DFT results

Task: estimate the GGA-PBE result for a (11-20) slab of ordered Mg0.75Zn0.25O (space group P3m1) (6.6 Å thick film).
Answer: ionization energy 5.50 eV

Task: estimate the GGA-PBE result for the (001) surface of TiSiGe (space group P2/c) (12.0 Å film) (remark: doubtful: it includes the strain energy of another functional's geometry).
Answer: surface energy 1.60 J/m2

Q: What does GGA-PBE give for a neutral aluminum vacancy (VAl) (site 4 of 4) in Al4N3P (space group Pm) ((001) biaxial strain ε = +1.5% (indexed on the ordered crystal's axes), 32 atoms per cell)?
A: The mean outward shift of the defect site's first shell of neighbours is 0.438 Å and the largest shift of a host atom is 0.502 Å.

Q: What does MACE-MPA-0 (machine-learned potential) give for FeNiS4 (space group P2/m)?
A: The energy of formation is -0.36 eV/atom.